DFT results

Cu<sub>2</sub>ZrSe<sub>2</sub>S in C2/m, No. 12 by perturbation theory (r2SCAN) → ε<sub>∞</sub> (AMSET input) 10.0